As measured, Au2Bi (Fd-3m) has a superconducting temperature of 1.84 K (C15). According to anisotropic Eliashberg theory in PBEsol, Au2Bi (Fd-3m) has a superconducting temperature by anisotropic Eliashberg theory of 0.4 K.

At the r2SCAN+rVV10 level, Mg2AlTaO6 (No. 146) shows a net moment of 0.00 μB/atom.

According to HSE06, RaBaN2H2 (No. 99) has a calculated band gap of 2.29 eV.

According to r²SCAN, Ra3PbO (No. 221) has a calculated band gap of 0.00 eV.

At the r²SCAN level, Ac2MgThO6 (No. 14) shows a volume of 15.6 Å³/atom.

According to r2SCAN+rVV10, RbNaNb2O6 (No. 160) has a density of 5.02 g/cm³, an energy above competing phases of 26 meV/atom and a cohesive energy of 6.01 eV/atom.

According to r2SCAN, static, by perturbation theory, KCdAs3O6 (No. 158) has a powder's static d of 11.19 pm/V and a static d for like polarisations in the best direction of 15.93 pm/V.

At the r2SCAN+rVV10 level, Be4SbI5 (No. 25) shows an energy of formation of -0.40 eV/atom.